Crystal	Symmetry	Case	Theory	Remark	Result	observed
(100)-oriented Sc2O3 surface	C2/m	d_slab = 5.6 Å	hybrid DFT (HSE06)	-	ionization potential 7.33 eV	-
(0001)-oriented beta-Sn3N4 surface	-	d_slab = 8.6 Å	hybrid DFT (HSE06)	-	calculated smallest direct gap 1.047 eV	bulk Sn3N4 (γ, spinel, Fd-3m): band gap = 1.55 eV
ordered Sn0.0625Si0.4375Ge0.5	I-4m2	point defect Sn(Ge)× (next to 3 Si and 1 Sn), 32-atom simulation cell	HSEsol	-	calculated widest gap near the Fermi level 0.722 eV; calculated gap between filled and empty levels 0.722 eV	-
Janus SnSSe	P3m1	-	MACE-MPA-0+D3(BJ) (machine-learned potential)	-	volume 24.0 Å³ per atom	-
AlS	-	point defect Sn(Al) in a sheet, site fraction 1/18	DFT (r2SCAN)	-	work function 4.03 eV	-
Mg2ZnPd	Fm-3m	(110) surface, 4.6 Å film	rev-vdW-DF2	-	density of states within about 0.2 eV of the Fermi level 0.522 states/eV per atom	-
TiSnO4	Pmn21	point defect Vac(O)× (next to 2 Sn and 1 Ti), 24-atom cell, μi = μi(pure element)	SevenNet-l3i5 (machine-learned potential)	-	defect formation energy 3.85 eV	-
As2Se3	C2/m	sheet, 2 layers	PET-OMat-S+D3(BJ) (machine-learned potential)	-	cleavage energy 0.50 J/m²	-
α-cristobalite SiO2	P41212	(100) surface, 7.4 Å film	HSE06@PBE	-	ionization potential 9.21 eV	SiO2 (amorphous): ionisation energy = 9.4 eV
(111)-oriented Cu3Au-type MnPt3 surface	-	d_slab = 8.9 Å	PET-OMat-S (machine-learned potential)	-	surface energy 1.57 J/m²	-
(100)-oriented ordered W0.5Mo0.5 surface	Cmmm	d_slab = 9.4 Å	DFT (PBE)	doubtful: it includes the strain energy of another functional's geometry	surface energy 3.60 J/m²	-
(100)-oriented SiC surface	Ama2	d_slab = 7.2 Å	DFT (PBEsol)	-	density of states within about 0.2 eV of the Fermi level 0.200 states/eV per atom	-
monoclinic InTaO4	-	-	r²SCAN+rVV10	-	calculated band gap 4.29 eV	-
tetradymite-type Sb2SeTe2	-	nanosheet, 1-layer	MACE-MPA-0+D3(BJ) (machine-learned potential)	-	cleavage energy 0.45 J/m²	-
TiWSi4	F222	-	MACE-MPA-0 (machine-learned potential)	-	shear modulus (Hill average) 143.9 GPa; Young's modulus (Hill average) 353.0 GPa	-
In2CN	R-3m	-	PET-OMAD-S (machine-learned potential)	-	volume 13.2 Å³ per atom	-